Calculated properties

Formula, System, Theory, Remark, Vertical electron affinity (VEA) [eV]
gaseous RuCl2Br2, name: dibromodichlororuthenium, B2GP-PLYP-D3(BJ)//ωB97X-D3(BJ), not checked against measurements; spin-contaminated, 2.71